{"compound": "Ga4AsBi3", "space_group": "P-43m", "method": "PET-MAD-S 1.6 (machine-learned potential)", "bulk modulus [GPa]": 47}
{"compound": "Pb3Si", "space_group": "Pmma", "method": "LDA", "density of states within about 0.2 eV of the Fermi level [states/eV per atom]": 0.266}
{"compound": "TiAuTl2", "space_group": "P4/mmm", "method": "RPA@r²SCAN", "formation energy [eV per atom]": 0.03}
{"compound": "TiCu3", "space_group": "Fm-3m", "method": "AM05", "formation energy [eV per atom]": -0.06}
{"compound": "MgZr3Ir2NiIn2", "space_group": "Amm2", "method": "HSE12s", "density of states within about 0.2 eV of the Fermi level [states/eV per atom]": 0.444}
{"compound": "C6H12Cl2HgN4O3", "space_group": "P-1", "method": "DD-r²SCANH", "calculated smallest direct gap [eV]": 6.367}
{"compound": "MgAg4As2", "space_group": "R-3m", "method": "LAK", "remark": "doubtful: it includes the strain energy of another functional's geometry", "formation energy [eV per atom]": 0.02}
{"compound": "MgCu5S5Se", "space_group": "P3m1", "system": "+1.5% biaxial strain in the (0001) plane, other dimensions held", "method": "MACE-MPA-0 (machine-learned potential)", "energy relative to the unstrained cell [meV/atom]": 4.124, "mean in-plane stress, positive in tension [GPa]": 2.222}